## Sr2Ca2SiGe (space group Imma), +3% biaxial strain in the (001) plane
MVS results
remark: doubtful
conduction-band effective mass: 0.40 mₑ

## Al6CuNiPt2 (space group P3m1)
optB88-vdW results
remark: doubtful: it includes the strain energy of another functional's geometry
formation energy from the elements: -0.72 eV atom⁻¹

## Al4SbAs3 (space group Amm2)
r2SCAN+D4 results
calculated energy gap: 1.11 eV

## Sn2CaTe3 (space group Immm)
TASK results
calculated minimum vertical band gap: 1.074 eV

## Cs3TeO3F3 (space group R3)
DFT (PBEsol) results
volume per atom: 21.3 Å³/atom

## ZrSrSe3 (space group Pnma), under uniaxial strain of -1% in the [001] direction
hybrid DFT (HSE06) results
calculated minimum vertical band gap: 0.926 eV

## PbZnCdO4 (space group P2/m)
HLE16 results
conduction-band effective mass: 0.20 mₑ

## Cr2Pt9Cu (space group I4/mmm), I4/mmm order with 67% unlike pairs
MACE-MPA-0 (machine-learned potential) results
volume per atom: 15.0 Å³/atom

## Sn5SSe5Te4 (space group P3m1), -1% (0001) biaxial strain
rev-vdW-DF2 results
density of states within about 0.4 eV of the Fermi energy: 0.393 states/eV per atom
total energy per atom referenced to zero strain: 1.571 meV/atom
average of the two in-plane principal stresses (tension taken as positive): -0.790 GPa

## ReTe2Cl12 (space group P-1)
GW (G0W0@r2SCAN) results
calculated energy gap: 2.60 eV

## OsCrW (space group Imma), with the lattice vectors of WCrFe
DFT (r2SCAN) results
average nearest-neighbour interatomic distance: 2.450 Å
⟨d⟩ from the Os site to its 6 NNs: 2.373 Å

## CoNiK2H6 (space group P-3m1)
DFT (PBEsol) results
density of states within about 0.2 eV of the Fermi energy: 0.329 states/eV per atom
spin polarization near the Fermi level: -17.38 %
shear modulus (VRH average): 17.69 GPa
VRH-averaged elastic modulus E: 45.02 GPa
C11: 45.54 GPa
C12: 17.02 GPa

## PtCu2Al3 (space group P-3m1)
optB86b-vdW results
calculated energy gap: 0.00 eV

## AgScMg2 (space group I4/mmm)
PET-OMat-S (machine-learned potential) results
remark: without LO-TO splitting
highest Γ-point phonon frequency: 236 cm⁻¹

## Ru3NiCo3 (space group R3m)
PET-OMat-S (machine-learned potential) results
remark: without LO-TO splitting
highest Γ-point phonon frequency: 251 cm⁻¹

## HfRu4Zn2Ge (space group P4/mmm)
vdW-DF2 results
formation energy from the elements: -0.20 eV atom⁻¹

## Ni3Pt (space group I4/mmm), AFM stacking of FM (100) layers
DFT (r2SCAN) results
volume per atom: 11.8 Å³/atom

## LuSbO4 (space group P2/c)
DFT (PBEsol) results
formation energy from the elements: -2.46 eV atom⁻¹

## BiCo2O6 (space group P-31m)
optB86b-vdW+SOC results
magnetic moment: 0.16 μB/atom

## CoFeO4 (space group Imm2)
MACE-MPA-0 (machine-learned potential) results
remark: without LO-TO splitting
highest Γ-point phonon frequency: 501 cm⁻¹

## Co8W3Nb (space group P-4m2)
DFT (PBEsol) results
remark: without LO-TO splitting
highest Γ-point phonon frequency: 413 cm⁻¹

## PbSr5S6 (space group P-31m)
WC results
calculated energy gap: 2.40 eV

## BaGd2Se3 (space group C2/m), +1.6% biaxial strain in the (100) plane
DFT (PBEsol) results
volume per atom: 27.3 Å³/atom

## NiRh4Mo3 (space group Cmm2)
DFT (PBEsol) results
density of states within about 0.2 eV of the Fermi energy: 1.010 states/eV per atom
shear modulus (VRH average): 111.8 GPa
VRH-averaged elastic modulus E: 295.5 GPa
VRH Poisson's ratio: 0.321
polycrystalline longitudinal sound velocity: 6.110 km s⁻¹
transverse elastic wave velocity in the polycrystal: 3.139 km s⁻¹